DFT results

Compound & Case & Theory & Remark & Result \\
\hline
the reaction MoH2Cp2* → MoH2(cyclo[CCHCHCHCH])(Cp)* + H* on Si-terminated tetragonal MoSi2(112) precovered with 6.1 Cl per nm² & 1.65 nm² cell & rev-vdW-DF2 & this method missed its lab check on clean surfaces' barriers; the surface itself rearranges; the layer rearranges into a higher form than its reference, and a lower one may exist; the search may have missed a lower arrangement of the layer; may include a further rebuilding of the surface & energy of the transition state relative to the gas-phase reactant 0.94 eV \\
the reaction Ru(C6H6)(chd)* → Ru(cyclo[CH2CHCHCHCHCH])(C6H6)* + H* on Al-terminated RuAl(100) precovered with 16.1 H per nm² & 1.61 nm² cell, chd: 1,3-cyclohexadiene & r²SCAN+rVV10//rev-vdW-DF2 & the same calculation in rev-vdW-DF2 missed its lab check on clean surfaces' barriers; any barrier to entering the layer is left out; DFT didn't follow the whole path & energy of the transition state relative to the gas-phase reactant 0.14 eV \\
reaction CuI* → Cu* + I* on Al-terminated θ-CuAl2(001) precovered with 6.8 I per nm² & periodic surface cell of 1.46 square nanometres & RPBE//rev-vdW-DF2 & the saddle has no imaginary mode on a rigid slab; the surface itself rearranges; the saddle is mainly another motion than the bond's breaking; a reactant or product has no intact minimum & energy of the transition state relative to the gas-phase reactant -0.83 eV; energy of the transition state less that on the clean surface, both relative to the gas 1.29 eV \\
dissociation of adsorbed CH$_3$OH into CH$_2$OH* and H* on Ru(0001) bearing 1.3 hexafluoroacetylacetonate per nm² & 1.59 nm² cell, hfac: hexafluoroacetylacetonate & r²SCAN+rVV10//rev-vdW-DF2 & the same calculation in rev-vdW-DF2 missed its lab check on clean surfaces' barriers; any barrier to entering the layer is left out & energy of the transition state relative to the gas-phase reactant -0.58 eV \\
the reaction HCOOH* → HCOO* + H* on Mo(110) precovered with 1.7 C6H6 per nm² & 1.75 nm² cell & RPBE//rev-vdW-DF2 & any barrier to entering the layer is left out & energy of the transition state relative to the gas-phase reactant -0.01 eV \\
*HCHO → *HCO + *H on PF$_3$*-precovered Rh(111), 3.0 PF$_3$* nm⁻² & periodic surface cell of 1.01 square nanometres & rev-vdW-DF2 & this method missed its lab check on clean surfaces' barriers; any barrier to entering the layer is left out & energy of the transition state relative to the gas-phase reactant -1.01 eV \\
dissociation of adsorbed WOCl$_4$ into WCl$_4$* and O* on Si-terminated WSi$_2$(112) (tetragonal phase) bearing 4.8 CH$_3$ per nm² & periodic surface cell of 1.24 square nanometres & r²SCAN+rVV10//rev-vdW-DF2 & the same calculation in rev-vdW-DF2 missed its lab check on clean surfaces' barriers & energy of the transition state relative to the gas-phase reactant 0.18 eV \\
elementary step SiBrI$_3$* → SiBrI$_2$* + I* on the Si-terminated (210) surface of HfSi (cell with b < c < a) & - & optB88-vdW//rev-vdW-DF2 & the same calculation in rev-vdW-DF2 missed its lab check; it probably has a faster way to split; a reactant or product has no intact minimum & energy of the transition state relative to the gas-phase reactant -3.60 eV \\
*HCOOH → *HCOO + *H on CO*-precovered Ir(111), 7.8 CO* nm⁻² & periodic surface cell of 1.03 square nanometres & RPBE//rev-vdW-DF2 & the layer rearranges into a higher form than its reference, and a lower one may exist; any barrier to entering the layer is left out & energy of the transition state relative to the gas-phase reactant 1.19 eV \\
reaction SiH3N(CH3)2* → N(CH3)2* + SiH3* on Si-terminated MnP-type RhSi(011) (axes b < a < c) precovered with 3.8 PF3 per nm² & periodic surface cell of 1.58 square nanometres & r²SCAN+rVV10//rev-vdW-DF2 & the same calculation in rev-vdW-DF2 missed its lab check on clean surfaces' barriers; the barrier may be far too high, as the path may not begin at the reactant's lowest pose; only an estimate, as no saddle converged & energy of the transition state relative to the gas-phase reactant -0.76 eV; energy of the transition state less that on the clean surface, both relative to the gas 0.45 eV \\
dissociation of adsorbed Si$_3$H$_8$ into adsorbed SiH$_3$SiH$_2$ and SiH$_3$ on Si-terminated Mo$_3$Si(110) with 14.8 preadsorbed F atoms per nm² & periodic surface cell of 1.35 square nanometres & rev-vdW-DF2 & this method missed its lab check on clean surfaces' barriers; the layer has a lower arrangement that the search missed; the surface itself rearranges; counts from the reactant's rearranged layer; the top may be too high, as its layer is in a higher form than the reactant's; may include a further rebuilding of the surface; the barrier may be too low, as DFT didn't follow the whole path; an earlier saddle may be higher & energy of the transition state relative to the gas-phase reactant 2.64 eV \\
*SiH$_3$N(C(CH$_3$)(NCH(CH$_3$)$_2$))(CH(CH$_3$)$_2$) → *iPr-amd + *SiH$_3$ step on copper (111) & iPr-amd: N,N'-diisopropylacetamidinate & RPBE//rev-vdW-DF2 & - & energy of the transition state relative to the gas-phase reactant 1.91 eV \\
dissociation of adsorbed Si$_3$H$_8$ into adsorbed SiH$_3$SiH$_2$ and SiH$_3$ on Si-terminated NbSi$_2$(10$\bar{1}$2) with 9.1 preadsorbed Cl atoms per nm² & periodic surface cell of 1.53 square nanometres & rev-vdW-DF2 & this method missed its lab check on clean surfaces' barriers; the layer has a lower arrangement that the search missed; the surface itself rearranges; the layer rearranges into a higher form than its reference, and a lower one may exist; the search may have missed a lower arrangement of the layer; may include a further rebuilding of the surface; getting through the layer probably has a higher barrier; only an estimate, as no saddle converged & energy of the transition state relative to the gas-phase reactant 1.03 eV \\
reaction AlH3(N(CH3)3)* → AlH3* + N(CH3)3* on Al/Sc-terminated Al3Sc(111) precovered with 2.5 Me-amd per nm² & 2.03 nm² cell, Me-amd: N,N'-dimethylacetamidinate & rev-vdW-DF2 & this method missed its lab check on clean surfaces' barriers; the layer rearranges into a higher form than its reference, and a lower one may exist; only an estimate, as no saddle converged & energy of the transition state relative to the gas-phase reactant -0.55 eV \\
reaction Ni(tmeda)Cl2* → NiCl2* + tmeda* on Al/Ni-terminated NiAl(110) precovered with 6.1 Cl per nm² & 1.64 nm² cell, tmeda: tetramethylethylenediamine & rev-vdW-DF2 & this method missed its lab check on clean surfaces' barriers; the barrier may be too high, as the path starts above the reactants' lowest state; the search may have missed a lower arrangement of the layer; the path may rise further; any barrier to entering the layer is left out; only an estimate, as no saddle converged & energy of the transition state relative to the gas-phase reactant -1.12 eV \\
reaction SiH3N(CH3)2* → N(CH3)2* + SiH3* on Ni-terminated δ-Ni2Si(100) (axes b < a < c) precovered with 2.9 PF3 per nm² & periodic surface cell of 1.05 square nanometres & r²SCAN+rVV10//rev-vdW-DF2 & the same calculation in rev-vdW-DF2 missed its lab check on clean surfaces' barriers & energy of the transition state relative to the gas-phase reactant -1.44 eV; energy of the transition state less that on the clean surface, both relative to the gas 0.18 eV \\